First-principles data

| formula | system | functional | remark | reaction energy (from the separated reactants to the adsorbed products) [eV] | reaction energy (from the separated reactants to the separated products) [eV] |
|---|---|---|---|---|---|
| hydroxylated monoclinic HfO2(-111) slab with a terminal OH density of 2.3 nm⁻² and a bridging OH density of 2.3 nm⁻² | reaction [C6H6N]* + HfCl4 → Cl* + [C6H6N]HfCl3 at a full inhibitor layer of aniline (bound by aniline + OH* → C6H6N* + H2O; 4.6 per nm²), less one molecule per cell,, 1.31 nm² periodic slab model | ωB97M-V//r2SCAN+rVV10 | not checked against measurements | -1.00 | 0.56 |